Si$_2$Zr$_3$ [P4/mbm]; r2SCAN; formation energy -0.93 eV per atom [measured: formation enthalpy -92 kcal/mol (tetragonal)]